A surface Al atom (bonded to 4 O and F, and to O of the adsorbate; 1.8 Å below the adsorbate-free surface's top heavy atom) beside intact adsorbed RuO4 on F-terminated amorphous Al2O3 (7.2 F nm⁻²) (surface coverage 0.90 nm⁻²) was studied in r2SCAN+rVV10 (remark: one small patch, and a learned potential made the glass; the surface is metastable, as it has a lower form), where its shortest Al-O bond distance equals 1.83 Å, its maximum bond distance r_max(Al–O) equals 2.04 Å, its aluminum–fluorine bond length equals 1.83 Å and its interatomic distance of the Al-O bond (substrate to adsorbate) equals 1.98 Å.